First-principles data

Mg₂ScY (space group Fm-3m, No. 225)
functional: DFT-r2SCAN
interband imaginary permittivity ε″ at 0.5 eV: 39
interband imaginary permittivity ε″ at 0.75 eV: 19
interband imaginary permittivity ε″ at 1 eV: 15
interband imaginary permittivity ε″ at 1.25 eV: 18
interband imaginary permittivity ε″ at 1.5 eV: 23
interband imaginary permittivity ε″ at 2 eV: 14

Ga₂Zn₄La (space group Cmmm, No. 65)
functional: DFT-r2SCAN
interband imaginary permittivity ε″ at 0.5 eV: 38
interband imaginary permittivity ε″ at 0.75 eV: 27
interband imaginary permittivity ε″ at 1 eV: 26
interband imaginary permittivity ε″ at 1.25 eV: 29
interband imaginary permittivity ε″ at 1.5 eV: 30
interband imaginary permittivity ε″ at 2 eV: 32